Calculated properties

crystal & system & method & remark & result \\
\hline
water attack on cluster-modeled GaP (Ga(OH)2(H2O)-PH2) with Ga-P bond rupture in aqueous solution & +6 explicit H2O, pure H2O, hydrolysis & r2SCAN-D4/SMD//B3LYP-D4 & this method missed its lab check; in ωB97M-V/SMD it lies below a neighboring minimum, so is no barrier from that side; includes the metal's uptake of water; the metal may hold too few waters & Gibbs energy of the Ga–P cleavage transition state (TS2) at 25 °C measured from the reactants at infinite separation -4.6 kJ mol⁻¹ \\
water-induced Ge–Ge bond scission in the Ge(GeH3)3-GeH3 cluster model of germanium in aqueous solution & direct mechanism in pure water, no adduct, 3 extra explicit H2O & ωB97M-V/SMD//B3LYP-D4 & this method missed its lab check; in ωB97M-V/SMD it lies below a neighboring minimum, so is no barrier from that side & TS2 free energy referenced to the free reactants (H-transfer step, T = 25 °C) 164.8 kJ mol⁻¹; TS3 free energy referenced to the free reactants (H transfer, 25 °C) 158.5 kJ mol⁻¹ \\
the aqueous cleavage of the Si-O bond of Si(CH3)(OH)2-OSiH3 (a cluster model of a low-k organosilicate) by HF & 3 further explicit waters, etchant at 1 mol/L, associative path & r2SCAN-D4/SMD//B3LYP-D4 & this method missed its lab check; in ωB97M-V/SMD it lies below a neighboring minimum, so is no barrier from that side & TS2 free energy referenced to the free reactants (H-transfer step, T = 25 °C) 51.7 kJ mol⁻¹; free energy of the third transition state (Si-O bond breaking) with respect to the isolated reactants at 25 °C 45.4 kJ mol⁻¹ \\
aqueous cleavage of the Zn-O bond of Zn(OH)(H2O)2-OSn(OH)3 (a cluster model of an oxide of In, Ga, Zn or Sn, such as IGZO or ITO) by oxalic acid & explicit solvation by 3 further H2O, 1 mol dm⁻³ etchant, mechanism in which the metal first coordinates the new ligand & PBE0-D3(BJ)/SMD//B3LYP-D4 & this method missed its lab check; the vibrations don't confirm a saddle; includes the metal's uptake of water; the metal may hold too few waters; forms with a further bridge, which can be much lower, were left out & ΔG_TS2 relative to the free reactants (Zn-O bond forming, T = 25 °C) -100.5 kJ mol⁻¹ \\